Calculated properties

| compound | symmetry | system | theory | remark | result |
|---|---|---|---|---|---|
| a-Ga-Zn-O (cation ratio Ga:Zn = 2:1) | - | O atom (neighbours Zn at 1.95 Å (which has 4 O), Zn at 2.03 Å (4 O), Zn at 2.04 Å (3 O), Zn at 2.19 Å (5 O); 2.46 Å from the defect) with the most spin in its sphere at interstitial H (charge 0; as H on metal; nearest metals Zn at 1.7 Å, Zn at 1.8 Å, Zn at 2.1 Å, Ga at 3.3 Å and Ga at 3.5 Å) | HSE06 on r2SCAN geometries | a learned potential made the glass; this form is never the stable one in HSE06 | ¹⁷O isotropic hfcc -14.0 MHz; ¹⁷O hyperfine principal value (smallest in magnitude) 42.0 MHz; ¹⁷O HFC tensor principal value of intermediate magnitude 43.0 MHz; largest-magnitude ¹⁷O A-tensor principal component -127 MHz |
| an isolated pair of neutral Be and F atoms | - | lowest electronic state found, relative to the separate atoms | scalar-relativistic MP2 | not checked against measurements | V(r = 0.25 Å) 568.6 eV; V(r = 0.3 Å) 381.7 eV; V(r = 0.35 Å) 270.7 eV; V(r = 0.4 Å) 201.7 eV; V(r = 0.45 Å) 156.8 eV; V(r = 0.5 Å) 122.4 eV |
| a 4-atom Sn cluster on Ru(0001) | - | lowest form found, unreacted with the surface | r2SCAN+rVV10 | this method missed its lab check; the program warned about an electronic state | Eb = [n E_adatom/slab − E_cluster/slab − (n − 1) E_slab]/n 0.16 eV; reaction energy for cluster(N) → cluster(N−1) + isolated adatom, all adsorbed 0.24 eV; energy released per atom on forming the adsorbed cluster from free gas-phase atoms (positive if exothermic) 4.87 eV; energy cost of dividing into two surface-bound clusters with 2 and 2 atoms 0.35 eV |
| beta-Si3N4 | P63/m | C on Si's site next to C on Si's site, charge +1, spin 1/2, about Cs symmetry, nucleus: C with 4 N at 1.46 to 1.53 Å, part of the defect, 1.46 Å from the atom with the most spin | r2SCAN on HSE06 geometries | - | N↑ − N↓ in the atom's Voronoi cell -0.013 electrons |
| Cu substituting for Al at the coincidence interface of Al-terminated θ-CuAl2(001) with TiN(001) | - | 1:4 surface-cell coincidence at 0° rotation, TiN strained by 0.3% and 0.3%, one antisite atom per 0.72 nm² | r²SCAN | this method missed its lab check; an idealized interface, with no sites tried inside the TiN | Rice–Wang strengthening energy per antisite atom on the TiN fracture surface (positive if strengthening, negative if embrittling) 2.95 eV; change in the work of separation per unit area for an antisite atom on the TiN fracture surface 0.66 J/m^2 |
| ordered Hf0.5Zr0.5O2 | Pc | yttrium incorporated on the hafnium sublattice, spin-polarized, total moment 1 μB at charge state 0 and 0 μB at charge state -1 | r²SCAN | the same atoms are lower as another defect | generalized coordinate change ΔQ, charge states 0/-1 2.52 amu^½ Å; maximum atomic displacement between charge states 0 and -1 0.13 Å |
| gaseous Cr(CO)3⁻ | - | sextet, anion of: tricarbonylchromium | r2SCAN-D4//ωB97X-D3(BJ) | the quartet is spin-contaminated, so the true gap may differ much; a ground state's spin is unsure | electronic energy difference E(quartet) − E(sextet) 0.14 eV |
| the gas-phase reaction Hf(CH3)2Cp2 + SiH3OH → Hf(OSiH3)(CH3)Cp2 + CH4 | - | second reactant: a molecular model of a lone silanol, in its smallest model; surface modeled: silica | ωB97X-D3(BJ) | - | entropy change from separated reactants to the transition state on the singlet potential energy surface at 298 K and 1 bar -197.5 J/(mol K); zero-point energy of the singlet transition state relative to the separated reactants 5.1 kJ/mol |
| ZnO (zinc monoxide) | - | nickel incorporated on the zinc sublattice, charge state +1, 3 unpaired electrons, free-carrier scattering neglected, defect concentration 1 × 10²⁰ cm⁻³, T = 300 K, RTA | HSE06 (partly with r2SCAN force constants) + T-matrix and Boltzmann transport | the same calculation in r2SCAN missed its lab check on dopants that give free carriers; the defect's scattering is probably a little low; leaves out scattering by the defect's spin or reorientation | 50% accumulation frequency of the lattice thermal conductivity 2.0 THz; phonon mean free path (MFP) at which cumulative κ reaches 50% of the total 180 nm |
| VSi2 (vanadium disilicide) | P6_222 | 0.2 at.% Si-rich | RPBE + dilute-defect thermodynamics | the same calculation in r2SCAN missed its lab check on diffusion in compounds | in-plane (⟂ c) effective diffusion activation energy at 300 °C, Si vacancy mechanism, including formation and migration terms 3.42 eV; effective activation energy of diffusion perpendicular to the c axis at 300 °C, Si interstitial mechanism, formation and migration included 4.12 eV |
| Al(N(CH3)2)3F adsorbed on Al-terminated Al3Ti(110) | - | - | rev-vdW-DF2 | - | total net Bader charge summed over the adsorbate atoms -1.13 e; adsorption-induced work function shift Δφ for a surface area of 1.87 nm² per adsorbate -0.46 eV; largest harmonic frequency of the adsorbed species 3070 cm⁻¹ |
| the reaction COH* → OH* + C* on N/Ti-terminated TiN(100) | - | - | RPBE//rev-vdW-DF2 | - | reaction barrier measured from the adsorbed reactant 0.40 eV |
| CaCu5-type YCu5 | - | - | HSE06 | not checked against measurements | ballistic-limit conductance per cross-sectional area, current crossing the (0001) plane 0.961 ×10¹⁵ S/m²; ballistic-limit conductance per cross-sectional area, current crossing the (10-10) plane 0.599 ×10¹⁵ S/m²; ballistic-limit conductance per cross-sectional area, current crossing the (11-20) plane 0.631 ×10¹⁵ S/m²; ballistic-limit conductance per cross-sectional area, current crossing the (10-11) plane 0.875 ×10¹⁵ S/m²; mean ballistic G/A, averaged over all planes 0.773 ×10¹⁵ S/m² |
| isolated neutral Ne–Ni atom pair | - | lowest-lying state found, measured from the free-atom dissociation limit | scalar-relativistic ωB97M-V | not checked against measurements | V(r = 0.15 Å) 9543.2 eV; V(r = 0.2 Å) 5418.4 eV; V(r = 0.25 Å) 3404.0 eV; V(r = 0.3 Å) 2301.5 eV; V(r = 0.35 Å) 1554.1 eV; V(r = 0.4 Å) 1063.3 eV |
| AlN (aluminium nitride) | - | silver incorporated on the aluminum sublattice | r2SCAN with HSE06 band edges | less sure for a partly filled d or f shell; the host's gap may be too narrow | (1+/0) thermodynamic transition level above the valence band edge 1.26 eV; donor ionization energy (1+/0) 4.34 eV; acceptor ionization energy (0/1-) 1.95 eV; (0/1-) thermodynamic transition level below the conduction band edge 3.65 eV; (1-/2-) thermodynamic transition level above the valence band edge 2.74 eV; (1-/2-) thermodynamic transition level below the conduction band edge 2.85 eV |
| an O vacancy near the interface of orthorhombic Hf0.5Zr0.5O2(100) on amorphous SiO2 | - | 1.8 Å into the orthorhombic Hf0.5Zr0.5O2 from interface 1, total charge 0, reaction: the O vacancy + H2 → 2 H on its cations | HISS | one path at one site in one model; an end point may not be fully relaxed; not checked against measurements | formation energy of the initial state from the neutral site and gas-phase H2 0.09 eV |
| amorphous InGaZnO_x (In/Ga/Zn molar ratio 4/2/3) | - | Zn atom (bonded to 4 O; 3.77 Å from the defect) at an O vacancy holding one H (charge +1; as H on metal; the missing O was bonded to 1 In, 1 Ga and 1 Zn; nearest metals Ga at 1.9 Å, Zn at 2.3 Å, In at 2.6 Å, Zn at 3.0 Å and In at 3.5 Å) | r²SCAN | such values missed their lab check; a learned potential made the glass | ⁶⁷Zn NQCC (C_Q) 17.0 MHz; EFG tensor asymmetry 0.50 |
| interfacial H in the Cu(111)/two-layer graphene coincidence supercell | - | one solute in every 0.66 nm², 12:13 surface cells coincident, 16.1° twist, graphene lattice strained by -1.5% and -1.5% | rev-vdW-DF2 | not checked against measurements; an idealized interface, with no sites tried inside the graphene | E_seg,min (from a bulk Cu interstitial site, negative if bound) -0.61 eV |
| InP (indium monophosphide) | - | oxygen incorporated on the phosphorus sublattice, zero net charge, N↑ − N↓ = 1 | PBEsol (partly with r2SCAN force constants) + T-matrix and Boltzmann transport | the same calculation in r2SCAN missed its lab check; leaves out scattering by the defect's spin or reorientation | phononic thermal conductivity at 300 K with 1 × 10¹⁷ defects per cubic centimeter 51.1 W/m-K; lattice component of the thermal conductivity at 300 K with 1 × 10¹⁸ defects per cm³ 50.8 W/m-K; lattice thermal conductivity at 300 K for a defect concentration of 1 × 10¹⁹ cm⁻³ 48.2 W/m-K; κph (T = 300 K, N_def = 1 × 10²⁰ cm⁻³) 35.3 W/m-K; κph (T = 300 K, n_def = 1 × 10²¹ cm⁻³) 18.0 W/m-K |
| 3C-carborundum | F-43m | potassium interstitial defect | DD-RSH-CAM | a lower state may be missing; this method missed its lab check on levels | zero-phonon line (ZPL) for hole capture at q = 0 2.13 eV; relaxation energy E_rel (hole capture, initial charge 0) 0.20 eV; average phonon energy ⟨ħω⟩ for hole trapping at a defect of charge 0 87 meV; HR factor S, lower limit (h⁺ capture, charge state 0) 2.3; classical nonradiative hole-trapping barrier (defect charge 0 before capture) 4.73 eV; luminescence peak if a centre of charge 0 captures a hole radiatively 1.94 eV |
| CoSi2 (cobalt disilicide) | Fm-3m | unsupported 2.97-nm-thick nanosheet with (111) faces, made, 29 atomic planes thick, silicon outermost on each side, initially 1.53 Å from the silicon plane beneath, conduction along [1-21] at 300 K | r²SCAN | not checked against measurements | width-normalised ballistic conductance for a chemical potential shift of -0.2 eV 31.2 G₀/nm; width-normalised ballistic conductance for a chemical potential shift of -0.1 eV 29.3 G₀/nm; width-normalised ballistic conductance for a chemical potential shift of +0.1 eV 27.4 G₀/nm; width-normalised ballistic conductance for a chemical potential shift of +0.2 eV 25.5 G₀/nm |
| formation of neutral [Co(HO2)(O2)(H2O)4] and H⁺ from the [Co(H2O2)(O2)(H2O)4]⁺ cation in water | - | ligand, in any protonation state: peroxide | r2SCAN-D4/SMD//B3LYP-D4 with no outer waters and a literature proton hydration energy | the same calculation in ωB97M-V/SMD missed its lab check; the method's mean absolute error on like measurements is 4.0 log units; a ligand is largely a radical, so the oxidation state is only formal | pKa value at 25 °C 3.7 |
| In(H2PO4)2(H2O)4⁺ (aq) | - | octahedral, singlet, ligand bound by 2 phosphoryl O, protonated at phosphoryl O ×4; ligand, in any protonation state: phosphate | ωB97M-V/SMD//B3LYP-D4 with no outer waters | - | E_HOMO -11.155 eV; LUMO level (possibly a diffuse orbital) 0.102 eV; continuum solvation energy -409.1 kJ/mol; electric dipole moment μ (centre-of-mass origin) 15.46 D |
| gas-phase dissociative ionization e⁻ + AlMe2Cl → AlMeCl + CH3⁺ + 2 e⁻ | - | - | ωB97M-V//ωB97X-D3(BJ) | not checked against measurements | thermochemical threshold at 0 K 13.37 eV |